We ran diffusion Monte Carlo on cohesion (with LDA's fixed nodes) on NaSrAsS4 (Ama2) and found that its cohesive energy by diffusion Monte Carlo is 3.66 eV per atom. As measured, SiO2 (P3121) has a cohesive energy of 1851 kJ/mol, or 6.395 eV per atom (quartz, 0 K). When alpha-quartz SiO2 is calculated with diffusion Monte Carlo on cohesion (with LDA's fixed nodes), the cohesive energy by diffusion Monte Carlo is 6.53 eV per atom. We ran diffusion Monte Carlo on cohesion (with LDA's fixed nodes) on In2AsP (P-4m2) and found that its cohesive energy by diffusion Monte Carlo is 3.16 eV per atom. When ScSr2F7 (P21/c) is calculated with diffusion Monte Carlo on cohesion (with LDA's fixed nodes), the cohesive energy by diffusion Monte Carlo is 5.577 eV per atom. We ran diffusion Monte Carlo on cohesion (with LDA's fixed nodes) on hexagonal Li3P (P63/mmc) and found that its cohesive energy by diffusion Monte Carlo is 2.86 eV per atom. We ran diffusion Monte Carlo on cohesion (with LDA's fixed nodes) on NaPO3 (P-1) and found that its cohesive energy by diffusion Monte Carlo is 4.99 eV per atom. Experimentally, NaCl (Fm-3m) has a cohesive energy of 3.23 eV per atom (from measured lattice energy, ionisation energy and electron affinity). We ran diffusion Monte Carlo on cohesion (with LDA's fixed nodes) on rock-salt NaCl (Fm-3m) and found that its cohesive energy by diffusion Monte Carlo is 3.34 eV per atom. We ran diffusion Monte Carlo on cohesion (with LDA's fixed nodes) on BeLi2Cl4 (Pnma) and found that its cohesive energy by diffusion Monte Carlo is 3.641 eV per atom. We ran diffusion Monte Carlo on cohesion (with LDA's fixed nodes) on YN3O9 (P21/c) and found that its cohesive energy by diffusion Monte Carlo is 4.14 eV per atom. We ran diffusion Monte Carlo on cohesion (with LDA's fixed nodes) on AlYS3 (Ama2) and found that its cohesive energy by diffusion Monte Carlo is 5.17 eV per atom. When Sr3TeO4Br2 (Amm2) is calculated with diffusion Monte Carlo on cohesion (with LDA's fixed nodes), the cohesive energy by diffusion Monte Carlo is 4.54 eV per atom. When NaSbI4 (C2/m) is calculated with diffusion Monte Carlo on cohesion (with LDA's fixed nodes), the cohesive energy by diffusion Monte Carlo is 2.22 eV per atom.